A freestanding 3.02 nm (111) film of wolfram [Im-3m] (33 ML, T = 300 K, I ∥ [10-1]) was studied in PBEsol + non-self-consistent spin-orbit coupling on rescaled r²SCAN geometries (remark: not checked against measurements), where its width-normalized ballistic conductance at ΔEF = -0.2 eV equals 17.0 G₀/nm, its width-normalized ballistic conductance at ΔEF = -0.1 eV equals 14.6 G₀/nm, its width-normalized ballistic conductance at ΔEF = +0.1 eV equals 13.8 G₀/nm and its width-normalized ballistic conductance at ΔEF = +0.2 eV equals 15.1 G₀/nm.
Within PBEsol on r²SCAN+rVV10 geometries, the Mo/o-Hf0.5Zr0.5O2/Mo stack in short circuit ((001)-oriented Pca2_1 film, (110)-oriented metal) (8 cation planes thick, ordered alloy, bcc Mo strained to fit the film, abrupt single-domain model, polarization counted from cubic fluorite, with W in place of all the outermost cations and 1 O added for each outermost cation at its top interface, polarized away from the top interface) (remark: the same calculation in HSE06 missed its lab check; the film became distorted at an interface) is found to have a Schottky barrier for electrons ΦBn (P away from the contact) of 1.92 eV, an n-type SBH (polarization into the interface) of 1.22 eV, a hole barrier height for polarization directed away from the interface of 2.14 eV and a hole barrier height for polarization directed toward the interface of 2.84 eV.
Within DFT-r2SCAN, Mn on N's site in WN [Pm-3m] (rich limits set by the pure elements or spontaneous vacancies, ignoring other compounds) (remark: not checked against measurements) is found to have a heat of solution of bulk manganese at the W-rich limit of 0.82 eV and a heat of solution of bulk manganese at the N-rich limit of 1.78 eV.
An O atom (bonded to 2 In and 2 Ga; 2.30 Å from the defect) at an O vacancy holding one H (charge +1; as H on metal; the missing O was bonded to 2 In and 1 Ga; nearest metals Ga at 1.9 Å, In at 2.2 Å, In at 2.4 Å, Ga at 3.0 Å and Ga at 3.4 Å) in amorphous oxide of In and Ga in the atomic ratio 1:2 was studied in DFT-r2SCAN (remark: not checked against measurements; a learned potential made the glass; without the cell's charged background, about 0.2 eV higher per unit of positive charge; with the core hole its sign may differ), where its initial-state O 1s core-level shift (CLS) from the mean O binding energy in the defect-free film equals 0.23 eV and its defect-induced initial-state shift in the O 1s binding energy of the same atom equals 0.36 eV.
Within r²SCAN+rVV10, the removal of one surface atom as Cu(g) on initially unpassivated copper (110) surface with nitrogen adsorbed to an areal density of 5.6 atoms/nm² (0.72 nm² surface cell) (remark: not checked against measurements; a rebuilt layer, which a real surface needn't reach; an upper bound) is found to have a removal energy at the easiest site found, with any ligands taken from the surface of 4.89 eV.
Si-doped In2O3 (Ia-3, 9.5×10²⁰ cm⁻³, 3.12% of In sites substituted) (periodically repeated neutral dopants, site with 6 O neighbors and point symmetry -3, r2SCAN lattice constants of the pristine host, no SOC) was studied in DFT-r2SCAN (remark: not checked against measurements; another form is close in energy, and other methods may prefer it), where its rms electron–defect scattering matrix element of the dopant multiplied by supercell volume Ω, for q = 0.62 Å⁻¹ at 1.21 eV from the conduction band edge equals 15 eV Å³.
The reaction MoOCl4 → MoOCl3* + Cl* at a full inhibitor layer of butanethiol (bound by BuSH → C4H9S* + ½ H2; 5.6 per nm²), less one molecule per cell, on bare TiN(100) (1.78 nm² cell) was studied in rev-vdW-DF2//r²SCAN+rVV10 (remark: not checked against measurements; from a constrained structure, not a true saddle; the inhibitors move aside, over an unknown barrier; the reference layer relaxed to a lower form; the top may be a constrained point on the way into the layer), where its ETS relative to the separated reactants equals -0.81 eV and its ΔETS, inhibited minus uninhibited surface, each at its best site equals 3.65 eV.
Within r²SCAN-D4//ωB97X-D3(BJ), the gas-phase dissociative ionization e⁻ + Mg(OH)(OiPr) → Mg(OH) + OiPr⁺ (rearranged) + 2 e⁻ (remark: not checked against measurements) is found to have a 0 K thermochemical limit for the reaction of 9.52 eV.
Within r²SCAN on HSE06 geometries, carbon at an interstitial site in w-aluminium nitride (charge 0, spin 1, about Cs symmetry, nucleus: Al with 4 N at 1.81 to 1.87 Å, 2.81 Å from the atom with the most spin) (remark: the ground state is unsure) is found to have an e²qQ/h of ²⁷Al of 6.12 MHz and an integrated spin magnetization in the atom's Voronoi volume of 0.041 electrons.
O on N's site beside a vacancy of N in free-standing monolayer h-BN was studied in r²SCAN+rVV10 (remark: depends on the cell's size; a lower bound, as the guest's own compounds aren't counted; not checked against measurements), where its neutral-state formation energy, B-rich, relative to O2 gas for O equals 1.12 eV and its neutral-state formation energy, N-rich, relative to O2 gas for O equals 6.50 eV.
A substitutional germanium dopant next to hydrogen at an interstitial site in diamond cubic elemental silicon (net spin moment: 1 μB for charge 0, 0 μB for charge -1, metastable defect configuration for charge 0) was studied in DFT-HSE06 (remark: one charge is never the lowest (negative U); such values missed their lab check), where its luminescence band width at 0 K for capture of an electron by the defect with charge 0 equals 0.13 eV and its PL band width W(0 K) for hole capture by the -1 state equals 0.10 eV.
Within optB88-vdW//r²SCAN+rVV10, the reaction HfCp(OMe)3 → C8H13HfO3* + H* (by C-H scission; HfCp(OMe)3 = (cyclopentadienyl)trimethoxohafnium) at a full inhibitor layer of butanethiol (bound by BuSH → C4H9S* + ½ H2; 5.7 per nm²) on pristine Ru(0001) (1.57 nm² supercell) (remark: not checked against measurements; from a constrained structure, not a true saddle; the inhibitors move aside, over an unknown barrier) is found to have an ETS relative to the separated reactants of 3.57 eV, an activation barrier relative to the adsorbed state of 4.28 eV and a ΔETS, inhibited minus uninhibited surface, each at its best site of 5.38 eV.
the reaction CH3CH2C* → CH3CHC* + H* on Sc/Si-terminated ScSi(010) (axes c < a < b) was studied in rev-vdW-DF2 (remark: not checked against measurements; the program warned about an electronic state), where its reaction energy with each species adsorbed separately equals -0.05 eV.
Pt2Si3 [P63/mmc] (at the r2SCAN equilibrium geometry) was studied in LAK + Boltzmann transport with a constant mean free path (remark: the same calculation in r2SCAN missed its lab check), where its effective carrier density derived from the magnitude of the averaged Hall coefficient at 295 K equals 3.64 ×10²² cm⁻³ and its carrier Hall mobility normalised to a mean free path of 1 nm at 295 K equals 1.28 cm² V⁻¹ s⁻¹.
The reaction O(surface) + 2 HF(g) → 2 F(surface) + H2O(g) on initially bare α-MoO3(010), after replacing 7.0 O per nm² by 2 F each (1.29 nm² cell) was studied in (RPA+rSE)@PBEsol//r²SCAN+rVV10 (remark: not checked against measurements; a rebuilt layer, which a real surface needn't reach; rSE may overbind here; the slab may be too thin), where its average reaction energy from zero to this coverage equals -0.50 eV.
Within r²SCAN+rVV10, the reaction O-H* + Sn(NMe2)4 → O-Sn(NMe2)3* + HNMe2 (first ligand exchange) on hydroxylated rutile SnO2(110), with 4.7 terminal OH and 4.7 bridging OH per nm² (1.29 nm² cell) (remark: not checked against measurements; other bonds change too; sensitive to the slab's thickness) is found to have an E_rxn (separated products vs. separated reactants) of -1.04 eV, a pre-desorption reaction energy, from separated reactants to adsorbed products of -1.87 eV and an E_des of the gaseous product of 0.83 eV.
Within HSE06+rVV10 on r²SCAN+rVV10 geometries, single Ag atom on suspended single-layer 1T-PtS2 with one V_S in the top face (remark: not checked against measurements) is found to have a ΔE‡ for downward passage through the sheet, relative to the landing site on the upper face of 3.26 eV and an energy barrier for penetration through the sheet from below, measured from the landing site of 2.50 eV.
Within rev-vdW-DF2, AlI on the (110) surface of molybdenum is found to have a change in zero-point vibrational energy (ZPVE) upon adsorption of 0.03 eV, a net Bader charge of the adsorbate of 0.03 e, an adsorption-induced work function change at a coverage of one adsorbate per 1.12 nm² of -0.39 eV and a highest harmonic vibrational frequency of the adsorbate of 249 cm-1.
Within HSE06 on r²SCAN geometries, an O atom (bonded to 2 In and 1 Zn; to 2 In, 1 Ga and 1 Zn without the defect; 1.68 Å from the defect) at an O vacancy holding one H (charge +1; as H on metal; the missing O was bonded to 3 In and 1 Zn; nearest metals In at 2.0 Å, In at 2.2 Å, Zn at 2.2 Å, In at 2.7 Å and In at 3.5 Å) in amorphous In-Ga-Zn-O (In:Ga:Zn = 5:1:3) (remark: such values missed their lab check; a learned potential made the glass) is found to have a ¹⁷O quadrupolar coupling constant C_Q of 3.11 MHz.
a freestanding (100)-oriented nonpolar Pbcn Hf0.5Zr0.5O2 thin film with a thickness of 6 cation layers ((hkl) in the 4.9 × 5.7 × 5.2 Å cell setting, Hf/Zr ordered in alternate planes, in-plane εxx = εyy = +3%, no adsorbates) was studied in HSE06 on r²SCAN+rVV10 geometries (remark: not checked against measurements), where its surface energy γ (mean of both faces, relative to the equally strained crystal) equals 1.60 J/m², its formation energy from unstrained monoclinic (P21/c) bulk equals 635.3 meV per cation, its energy of the corresponding bulk at the same strain with respect to unstrained monoclinic (P21/c) bulk equals 110.4 meV per cation and its absolute vacuum-level difference between the two surfaces equals 0.00 eV.
Within RPBE//rev-vdW-DF2, the reaction AlBrCl3* → AlBrCl2* + Cl* on Al-terminated γ-TiAl(110) (remark: DFT didn't follow the whole path) is found to have an ETS − EIS, with the adsorbed reactant as initial state of 0.82 eV.
Within DFT-r2SCAN, an O atom (bonded to 1 In and 2 Ga; 3.33 Å from the defect) at interstitial H (charge +1; as a hydroxyl; nearest metals Ga at 2.5 Å, Zn at 2.5 Å, Zn at 2.9 Å, In at 3.1 Å and In at 3.4 Å) in InGaZnO4 in a low-density amorphous state at 5.24 g/cm³ (remark: not checked against measurements; a learned potential made the glass; without the cell's charged background, about 0.2 eV higher per unit of positive charge; with the core hole its sign may differ) is found to have an initial-state O 1s core-level shift (CLS) from the mean O binding energy in the defect-free film of 0.00 eV and a defect-induced initial-state shift in the O 1s binding energy of the same atom of -0.03 eV.
Within DFT-r2SCAN, the 11 O atoms (those within 4 Å of the defect) at an O vacancy (charge 0; the missing O was bonded to 1 In, 1 Ga and 1 Zn; nearest metals Ga at 1.5 Å, In at 1.9 Å, Zn at 2.5 Å, Ga at 3.4 Å and Zn at 3.5 Å) in amorphous In-Ga-Zn-O (In:Ga:Zn = 2:1:1) (remark: not checked against measurements; a learned potential made the glass) is found to have a mean O 1s ΔBE (initial state, same atoms, defective minus defect-free) of -0.06 eV.
an M-phase (P21/c) HfO2 (100) film with 6 layers of metal ions and vacuum on both sides (O → NH substitution, 2 per 27 Å² on each side) was studied in PBEsol on r²SCAN+rVV10 geometries (remark: not checked against measurements; sensitive to the arrangement of H), where its absolute vacuum-level difference between the two surfaces equals 0.00 eV.